First-principles data

BFN2Sr2 [Pnma], (210) surface plane, terminated by N over F, from the bulk band edges by r2SCAN meta-GGA => conduction band minimum below the vacuum level 0.96 eV